PBE run on (0 0 1)-oriented cubic scandium nitride surface, 13.6 Å thin film finished: specific surface energy = 1.17 J m⁻²
PET-OMAD-S (machine-learned potential) run on WGeSi (I4mm), (100) surface, 6.5 Å film finished: specific surface energy = 2.47 J m⁻²
revPBE run on (0001)-oriented α-titanium(III) oxide surface, 9.3 Å thin film (remark: doubtful: it includes the strain energy of another functional's geometry) finished: specific surface energy = 1.48 J m⁻²
SevenNet-l3i5 (machine-learned potential) run on (0 1 0)-oriented PtPdGeSi surface (Pmc21, no. 26), 6.2 Å thin film finished: specific surface energy = 1.47 J m⁻²
MACE-MPA-0 (machine-learned potential) run on (11-20)-oriented Na3Cl2Br surface (P-6m2, no. 187), 4.0 Å thin film finished: specific surface energy = 0.16 J m⁻²
r2SCAN run on (11-20)-oriented RuPt surface (P-6m2, no. 187), 5.5 Å thin film finished: specific surface energy = 2.48 J m⁻²
LDA run on (11-20)-oriented barium carbonate surface (R3m, no. 160), 5.4 Å thin film (remark: doubtful: it includes the strain energy of another functional's geometry) finished: specific surface energy = 0.57 J m⁻²
r2SCAN run on CrB (Cmcm), (001) surface, 5.8 Å film (remark: doubtful: it includes the strain energy of another functional's geometry) finished: specific surface energy = 3.73 J m⁻²
PBEsol run on (11-20)-oriented Sn2SeTe surface (R-3m, no. 166), 4.3 Å thin film finished: specific surface energy = 0.25 J m⁻²
optB86b-vdW run on (10-10)-oriented w-aluminum nitride surface, 10.8 Å thin film (remark: doubtful: it includes the strain energy of another functional's geometry) finished: specific surface energy = 2.52 J m⁻²
PET-OMAD-S+D3(BJ) (machine-learned potential) run on wurtzite InN (P63mc), (11-20) surface, 5.4 Å film finished: specific surface energy = 1.81 J m⁻²
RPBE run on Zn2SSe (R3m), (11-20) surface, 5.8 Å film (remark: doubtful: it includes the strain energy of another functional's geometry) finished: specific surface energy = 0.23 J m⁻²
r2SCAN run on (11-20)-oriented PtPdNi2Si2 surface (P3m1, no. 156), 3.9 Å thin film (remark: doubtful: it includes the strain energy of another functional's geometry) finished: specific surface energy = 1.49 J m⁻²
PBE run on (1 0 1)-oriented defect stannite zinc thiogallate surface, 18.6 Å thin film (remark: doubtful: it includes the strain energy of another functional's geometry) finished: specific surface energy = 0.54 J m⁻²
r²SCAN+rVV10 run on (0 0 1)-oriented Sr2HfZrO6 surface (P21/c, no. 14), 11.7 Å thin film (remark: doubtful: it includes the strain energy of another functional's geometry) finished: specific surface energy = 1.59 J m⁻²
PBEsol run on ZnWO4 (P2/c), (001) surface, 10.0 Å film (remark: doubtful: it includes the strain energy of another functional's geometry) finished: specific surface energy = 1.19 J m⁻²
PET-OMat-S (machine-learned potential) run on TiVMnFe (P4mm), (110) surface, 6.1 Å film finished: specific surface energy = 2.64 J m⁻²
r2SCAN run on CoAgCu2 (P-6m2), (11-20) surface, 3.9 Å film (remark: doubtful: it includes the strain energy of another functional's geometry) finished: specific surface energy = 1.47 J m⁻²
PBEsol run on LiAlO2 (P41212), (001) surface, 9.4 Å film finished: specific surface energy = 1.73 J m⁻²
PBEsol run on (1 0 0)-oriented BaSrSi4 surface (I-4m2, no. 119), 6.7 Å thin film finished: specific surface energy = 0.88 J m⁻²
PBEsol run on (0 0 1)-oriented S-phase MgCuAl2 surface, 7.0 Å thin film finished: specific surface energy = 1.57 J m⁻²
r2SCAN run on (1 0 0)-oriented epsilon-AuSn2 surface, 3.5 Å thin film finished: specific surface energy = 0.53 J m⁻²
PBEsol run on (1 1 1)-oriented fluorite calcium fluoride surface, 12.5 Å thin film finished: specific surface energy = 0.41 J m⁻² [lab value: surface energy = 0.45 J/m² ((111) face, 298 K)]
PBE+D4 run on stishovite (silica) (P42/mnm, no. 136), (0 0 1) facet, 4.0 Å thin film finished: specific surface energy = 3.35 J m⁻² [lab value: SiO2 (phase not stated): mean surface energy = 0.287 J/m²]
PBE run on anatase-type ZrO2 (I41/amd), (100) surface, 10.1 Å film finished: specific surface energy = 0.92 J m⁻² [lab value: ZrO2 (phase not stated): mean surface energy = 0.6 J/m²]
PBEsol run on (0 1 0)-oriented IrNiGe2 surface (P21/m, no. 11), 7.2 Å thin film finished: specific surface energy = 1.82 J m⁻²
PBEsol run on Co2P (Pnma), (001) surface, 9.8 Å film finished: specific surface energy = 2.34 J m⁻²
r2SCAN run on (0 1 0)-oriented In2AlPAs2 surface (Imm2, no. 44), 6.2 Å thin film finished: specific surface energy = 0.69 J m⁻²
CHGNet 0.3.0 (machine-learned potential) run on (0001)-oriented corundum-type indium oxide surface, 4.9 Å thin film finished: specific surface energy = 0.77 J m⁻²
PBEsol run on (0 1 0)-oriented PtNiSi2 surface (Pmc21, no. 26), 17.4 Å thin film finished: specific surface energy = 2.33 J m⁻²
PBE+D3(BJ) run on (11-20)-oriented strontium nitride fluoride surface (R-3m, no. 166), 5.7 Å thin film (remark: doubtful: it includes the strain energy of another functional's geometry) finished: specific surface energy = 1.25 J m⁻²
PBEsol run on YAlO3 (R-3c), (11-20) surface, 5.3 Å film finished: specific surface energy = 1.35 J m⁻²